Simulation summary

HfO2:Ca (Pca2₁, 6.25% cation-site substitution, 3.12% of O sites vacant for charge balance), coherently strained (001) film, -2% biaxial, disorder represented by one Hf30Ca2O62 quasirandom cell, single ferroelectric domain, 1-axis long, 3-axis parallel to the fluorite-referenced polarization by r2SCAN+rVV10 (remark: not checked against measurements) → piezoelectric constant d33,f of a clamped film (along its normal) -1.70 pm/V
InGaZnO4 with an amorphous structure, In atom (with a share of the trapped electrons; neighbours O at 2.06, 2.22, 2.23, 2.29 and 2.53 Å; nearest metal In at 2.82 Å; 2.01 Å from the defect) at an O vacancy (charge 0; the missing O was bonded to 3 In and 1 Ga; nearest metals In at 1.9 Å, In at 2.0 Å, In at 2.5 Å, Ga at 2.5 Å and Ga at 2.9 Å) by LAK ΔSCF on r2SCAN geometries (remark: not checked against measurements; a learned potential made the glass) → core-level In 3d binding-energy shift (relative to its element's mean in the defect-free film) -0.13 eV
HfO2 in the monoclinic P21/c phase with cation-site fractions of 6.25% Gd and 3.12% Ce and a compensating O-site vacancy fraction of 1.56%, fully relaxed Hf29Gd2CeO63 supercell, one special quasi-random structure by LDA (remark: not checked against measurements) → energy relative to the polar Pca21 phase -24.3 meV per formula unit
clean Co(0001) surface, reaction MoO2Cl2 → MoOCl2* + O* at a full inhibitor layer of butanethiol (bound by BuSH → C4H9S* + ½ H2; 6.1 per nm²), in-plane cell area 1.47 nm² by optB88-vdW//r2SCAN+rVV10 (remark: not checked against measurements; the inhibitors move aside, over an unknown barrier) → reaction energy (from the separated reactants to the adsorbed products) 1.03 eV
clean antimony-terminated silicon (001) surface, 2×1, reaction In (adatom) + Sb (top layer) → In (top layer) + Sb (adatom) (an adatom's exchange into the top layer), in-plane supercell area 2.36 nm² by r2SCAN+rVV10 (remark: not checked against measurements; its electronic state is in doubt) → reaction energy 1.03 eV, reaction energy (to the product, at the best site found) 0.58 eV
gaseous SnMe3(OAc), name: (acetato)trimethyltin by ωB97M-V without VV10//ωB97X-D3(BJ) → dipole moment 1.47 D
monoclinic Ga2O3, N_O, lowest-energy configuration for each charge state by HSE (remark: not checked against measurements) → lowest principal value of the elastic dipole (positive if it expands the crystal) (charge -1, Fermi level at the valence band top) 3.5 eV, middle principal value of the elastic dipole (positive if it expands the crystal) (charge -1, Fermi level at the valence band top) 3.7 eV, highest principal value of the elastic dipole (positive if it expands the crystal) (charge -1, Fermi level at the valence band top) 5.1 eV
hydrogen interstitial in a-In2O3, 180-atom model no. 5 by HISS (remark: a learned potential made the glass; not checked against measurements) → transition level below conduction band (+1/-1, between each charge's most stable site, counting only the hydride at -1) -0.99 eV, transition level below conduction band (+1/-1, between each charge's most stable site) -0.65 eV
gaseous ZnCl(NiPr2), name: chloro(diisopropylamido)zinc by r2SCAN-D4//ωB97X-D3(BJ) (remark: not checked against measurements) → vertical ionization energy 7.54 eV, adiabatic ionization energy 7.31 eV, adiabatic electron affinity 0.48 eV, anion vertical detachment energy 1.76 eV
β-Si3N4 (P63/m), Ta_i, charge 0, spin 1/2, about S6 symmetry, nucleus: Ta with 6 N at 2.44 Å and 6 Si at 2.76 Å, part of the defect and with the most spin by DD-PBE0 on HSE06 geometries (remark: transition-metal guests' couplings missed their lab check; the orbital term is left out, and may be large; the isotropic part lacks core polarization) → axial ¹⁸¹Ta hyperfine coupling b (A∥ = a + 2b) -1.48 MHz
freestanding (101)-oriented tetragonal HfO2 (P42/nmc) thin film with a thickness of 5 cation layers, reference cell for hkl: 3.6 × 3.6 × 5.2 Å, adsorbate loading per face: 1 HCl per 45 Å² by r2SCAN+rVV10 (remark: not checked against measurements) → surface stress along the cell's 7.13 Å edge (positive if tensile) 2.32 N/m, surface stress perpendicular to the cell's 7.13 Å edge (positive if tensile) 3.83 N/m, magnitude of the shear surface stress along the cell's 7.13 Å edge 1.02 N/m
Si(001)-(2×1) surface covered with adsorbed hydrogen, band of the Ge-B stretch of BH2 bonded to two Ge (mixed with the skeletal bend at Ge bonded to B, Ge and two Si; the lower in wavenumber of 2 such; one mode per cell) at the reacting site after the step BH3(g) + H* → BH2* + H2(g) (at a surface Ge atom next to Ge), 2.4 nm² per periodic cell by GGA-PBEsol (remark: not checked against measurements; the product may have lower forms) → infrared intensity (per cell, field normal to the surface) 0.0 km/mol
oxygen vacancy in amorphous indium–gallium oxide (In:Ga atomic ratio 1:5), 180-atom model no. 3 by HISS (remark: a learned potential made the glass; not checked against measurements; corrected for the glass's own relaxation) → long-range migration barrier from the deepest site (charge +2) 2.08 eV
α-quartz SiO2 (P3221), B_Si–P_Si, charge -1, spin 1/2, about C1 symmetry, nucleus: P with 4 O at 1.60 to 1.75 Å, part of the defect and with the most spin by r2SCAN on HSE06 geometries (remark: this charge is never the stable one; the isotropic part lacks core polarization) → isotropic ³¹P hyperfine coupling a 3085 MHz, axial ³¹P hyperfine coupling b (A∥ = a + 2b) 128 MHz
C interstitial near the SiO2/4H-SiC(1-100) interface, 1.1 Å into the amorphous SiO2 from interface 1, bonded to 1 C + 1 O at charge +2, bonded to 1 O + 2 Si at charge -2 by HISS (remark: one site in one model; shallow levels aren't counted; includes a wider rearrangement of the stack; the defect moves or rebonds away from this site) → stable charge with the Fermi level at the VBM of 4H-SiC 2 e, stable charge with the Fermi level at the CBM of 4H-SiC -1 e
substitutional H on the P site in freestanding single-layer black phosphorus by HSE (remark: not checked against measurements) → formation energy when neutral (from H2 gas and black P) 0.97 eV, formation energy when neutral (with P from the monolayer itself and the rest from the elements) 0.98 eV